single Pt adatom on free-standing monolayer h-BN with one B monovacancy under 6% biaxial tensile strain, adsorption minimum, periodically repeated 71-atom sheet
functional: r2SCAN+rVV10
ε_HOMO relative to E_vac on the atom's side: -4.82 eV
lowest unoccupied level relative to vacuum on the atom side: -4.15 eV

GaN with 33.3% cation-site Gd doping in the layered-hexagonal (h-BN-type) phase, layers held planar, 0 GPa, Ga32Gd16N48 quasirandom supercell, single configuration
functional: DFT-LDA
remark: not checked against measurements
lattice parameter a: 3.526 angstrom
cell parameter c: 4.804 angstrom

SiO2/Si0.75Ge0.25(110) strained to Si, Si dangling bond (backed by three Si, a centre of the Pb family) near the interface, 0.9 Å into the Si0.75Ge0.25 from interface 1, total charge 0, reaction: Si• + HF → Si-F + H
functional: HSE06 hybrid DFT
remark: one path at one site in one model; the released atom ends up bonded, not free; not checked against measurements
ETS − EIS: 1.06 eV
reverse activation energy: 1.15 eV
reaction energy, ΔE: -0.09 eV

HfO2 on the In-terminated (001) face of InAs, Hf atom (bonded to 5 O at 1.94 to 2.11 Å; 2.0 Å into the amorphous HfO2 from the interface) in a stack
functional: HSE06 ΔSCF
remark: atoms' shifts narrowly missed their lab check; one small model of the interface; the frozen core made Hf's shifts 21% too large in test molecules
EB − ⟨EB⟩ for Hf 4f (average taken inside the amorphous HfO2): -0.49 eV

tungsten (Im-3m), tensile axis [111], superimposed isotropic tension held at 2 GPa, remaining stresses relaxed, with the hydrostatically expanded crystal as the stress and strain reference
functional: DFT (PBEsol)
true tensile stress at 1% strain: 3.59 GPa
true tensile stress at 2.5% strain: 8.39 GPa
true tensile stress at 5% strain: 15.4 GPa
true tensile stress at 7.5% strain: 21.1 GPa
true tensile stress at 10% strain: 25.2 GPa
true tensile stress at 12.5% strain: 28.9 GPa

reaction Ru(CO)5(g) + 3 [AlH(CH3)2]2(g) → RuAl6(s) + 5 CO(g) + 6 CH3(g) + 6 CH4(g)
functional: RPBE//rev-vdW-DF2
remark: this method missed its lab check, putting depositions too far uphill
electronic energy change of the reaction, ΔE: 8.37 eV
free energy change of the reaction at 200 °C, 1 bar of each gas: 0.08 eV
free energy change of the reaction at 300 °C, 1 bar of each gas: -1.54 eV
free energy change of the reaction at 400 °C, 1 bar of each gas: -3.13 eV

gaseous Si(OH)(OEt)2, name: diethoxo(hydroxo)silicon
functional: ωB97M-V//ωB97X-D3(BJ)
Si 3p component of the MO emptied upon vertical ionization: 30 %
O 2p component of the MO emptied upon vertical ionization: 29 %
Si 3s component of the MO emptied upon vertical ionization: 28 %
fraction of the vertically ionized orbital outside the occupied free-atom shells: 6 %
hole-orbital RMS radius (vertical ionisation): 1.7 angstrom

the gas-phase dissociative ionization e⁻ + GeH2(SiH3) → GeH2⁺ (as loosely held pieces) + SiH3 + 2 e⁻
functional: PBE0-D3(BJ)//ωB97X-D3(BJ)
remark: not checked against measurements
thermochemical threshold at 0 K: 10.96 eV

titanium monosilicide (Pnma), V_Si–B complex
functional: r2SCAN+rVV10 on rescaled r2SCAN geometries
remark: not checked against measurements
log10 of the vacancy concentration per host atom required to trap 50% of the B at 100 °C: -52.5
log10 of the vacancy concentration per host atom required to trap 50% of the B at 400 °C: -29.4
log10 of the vacancy concentration per host atom required to trap 50% of the B at 800 °C: -18.7

amorphous silicon oxycarbide with 9% C and no H (modelled as Si42C10O64), reaction Si-O + H2 → Si-H + H-O of one molecule with one Si-O bond, at one 1.68 Å bond picked for a low product, with the attacked Si bonded to 3 O and 1 C, and the leaving O to 2 Si at an angle of 125° to the bond
functional: rev-vdW-DF2 on r2SCAN+rVV10 geometries
remark: not checked against measurements; the glass is a bond-switching model
energy of the unreacted molecule adjacent to the bond vs. the isolated molecule and guest-free glass: -0.14 eV

hcp Ru bicrystal boundary of symmetric tilt type, GB plane (20-27), tilt axis [1-210]
functional: r2SCAN meta-GGA
remark: a lower structure may exist
shortest ruthenium-ruthenium distance: 2.49 angstrom

zinc blende GeSi, H–Ga defect pair (H_i–Ga_Si), alloy with ordered site occupancies, energetically preferred defect structure taken separately for each charge
functional: r2SCAN meta-GGA
remark: the pair may not be bound; not checked against measurements
lowest eigenvalue of the elastic dipole tensor in charge state -2, with the Fermi level at the VBM (positive for lattice expansion): 1.5 eV
intermediate principal value of the force dipole tensor (elastic dipole, positive for dilation of the crystal) in the -2 charge state, EF at the valence band top: 3.6 eV
highest elastic dipole principal value for the defect with charge -2, Fermi level at the top of the valence band (expansion positive): 3.8 eV

amorphous oxide with a metal composition of In:Ga:Zn = 1:2:1, In atom (neighbours O at 2.09, 2.14, 2.14 and 2.14 Å; nearest metal Ga at 3.13 Å; 1.73 Å from the defect) with the most spin in its sphere at an O vacancy holding one H (charge 0; as H on metal; the missing O was bonded to 1 In and 2 Ga; nearest metals In at 1.7 Å, Ga at 1.8 Å, In at 2.7 Å, Ga at 2.8 Å and Ga at 3.3 Å)
functional: HSE06 on r2SCAN geometries
remark: a learned potential made the glass; it may ionize in a larger cell; this form is never the stable one in HSE06
atomic s spin population ρs in the PAW sphere: 0.085 electrons
atomic p spin population (PAW sphere): 0.054 electrons
d spin density integrated over the atom's PAW sphere: 0.010 electrons

reaction Ti(CH3CH(CH3)O)4* → Ti(CH3CH(CH3)O)3* + CH3CH(CH3)O* on Si-terminated C54-TiSi2(111)
functional: RPBE//rev-vdW-DF2
remark: this method puts whole depositions too far uphill
ΔE of reaction with adsorbates at infinite separation: -0.41 eV

cleavage of hydrogen from surface-bound AlH2(CH3O), with AlH(CH3O) and H both staying adsorbed, on Al3Ta(110) terminated by aluminum
functional: optB88-vdW//rev-vdW-DF2
remark: the same calculation in rev-vdW-DF2 missed its lab check; the top lies below the separated reactants or products
activation barrier relative to the adsorbed reactant: 0.50 eV
apparent activation energy relative to the gas-phase reactant: -1.96 eV

aluminum (111) surface, bare before adsorption, with 1.2 × 10¹⁴ Br atoms/cm² adsorbed, reaction 1/2 Br2(g) → Br(surface), 0.83 nm² surface cell
functional: RPBE//r2SCAN+rVV10
remark: r2SCAN+rVV10 missed its lab check
ΔEr averaged over coverage from 0 to this value: -1.51 eV

AlN(0001) with three NH2 and one NH3 per four surface Al atoms, reaction N-H* + HfCp2Cl2 → N-Hf(C5H5)2Cl* + HCl (HfCp2Cl2 = dichlorobis(cyclopentadienyl)hafnium), 1.00 nm² periodic slab, gas held at 10 Pa
functional: transition-state theory on rev-vdW-DF2//r2SCAN+rVV10
remark: this method missed its lab check on sticking probabilities; a higher saddle may lie on the way; an upper limit; the polar slab has an unscreened field
Arrhenius activation energy referenced to the adsorbed state at 250 °C: 1.71 eV
log k (base 10, k in s⁻¹) for the surface reaction from the adsorbed state at 250 °C: -4.1
log10 γ (γ = reaction probability per collision) at 250 °C: -17.5

OH-terminated a-MoO3 (4.1 OH/nm²) as a model for molybdenum native oxide, reaction Ru(dmpd)2 → Ru(dmpd)* + dmpd* (Ru(dmpd)2 = bis(2,4-dimethylpentadienyl)ruthenium), 1.46 nm² supercell
functional: HSE06-D3(BJ)//r2SCAN+rVV10
remark: r2SCAN+rVV10 missed its lab check on barriers; a structure isn't fully relaxed; from a constrained structure, not a true saddle; includes a surface proton's move; its electronic state is in doubt; one patch of a glass that a learned potential made
ETS − EIS, with the adsorbed state as initial state (IS): 2.30 eV

amorphous In-Ga-Zn oxide (In:Ga:Zn = 1:1:4), O atom (neighbours Zn at 1.89 Å (which has 4 O), Zn at 1.92 Å (4 O), Zn at 1.94 Å (4 O); 2.44 Å from the defect) at interstitial H (charge -1; as H on metal; nearest metals Zn at 1.7 Å, Zn at 1.8 Å, Zn at 2.4 Å, Zn at 2.6 Å and Zn at 2.6 Å)
functional: r2SCAN meta-GGA
remark: such values missed their lab check; a learned potential made the glass; usually not the lowest form at this charge
nuclear quadrupole coupling constant C_Q of ¹⁷O: 4.32 MHz
EFG asymmetry parameter η: 0.33

polar orthorhombic (Pca21) Hf0.5Zr0.5O2 with La on 6.25% of the cation sites and compensating vacancies on 1.56% of the O sites, (111) film at +3% biaxial strain, one quasi-random Hf15Zr15La2O63 cell, single domain, axis 1 the long one and 3 along the polarization as counted from fluorite
functional: r2SCAN meta-GGA
remark: not checked against measurements; the polar phase is strongly distorted
piezoelectric coefficient e33: -1.89 C/m2
piezoelectric coefficient e31: -2.99 C/m2
piezoelectric coefficient e32: -2.16 C/m2
piezoelectric coefficient e15: -0.29 C/m2
piezoelectric coefficient e24: 0.67 C/m2

B(SiH3)Cl⁺ + Cl dissociation pathway of isolated B(SiH3)Cl2⁺
functional: ωB97M-V//ωB97X-D3(BJ)
remark: not checked against measurements
dissociation energy (T = 0 K): 2.16 eV

HfCl4 adsorbed on graphite(0001), molecularly adsorbed at 0.77 per nm²
functional: r2SCAN+rVV10
remark: not checked against measurements
adsorption energy, defined as E(adsorbate/surface) − E(surface) − E(free adsorbate): -0.48 eV

aqueous silicon–silicon bond oxidation in the Si(OH)3–SiH3 cluster model of Si with peracetic acid as the oxidizer, 3 more waters included explicitly, 1 mol dm⁻³ etchant, oxidation proceeds stepwise
functional: ωB97M-V/C-PCM//B3LYP-D4
remark: this method missed its lab check
overall free-energy barrier ΔG‡ (25 °C, largest climb from the reactants or any earlier minimum): 87.0 kJ mol⁻¹
common logarithm of the transition-state theory (TST) rate per bond per second in 1 molar etchant at 25 °C: -2.4

4-layer stack of InSe in AbbA BccB CbbC BccB stacking, stacking written from the bottom layer up, anion sites capitalized
functional: HSE06 on r2SCAN+rVV10 geometries
remark: not checked against measurements
VBM relative to the vacuum level above (at 0.11 of the way from Γ to K): -5.949 eV
layer 1 character of the valence-band maximum (bottom layer = 1): 16 %
layer 2 character of the valence-band maximum (bottom layer = 1): 36 %
layer 3 character of the valence-band maximum (bottom layer = 1): 34 %
layer 4 character of the valence-band maximum (bottom layer = 1): 14 %
vacuum-aligned CBM at the Gamma point (top-side vacuum reference): -4.423 eV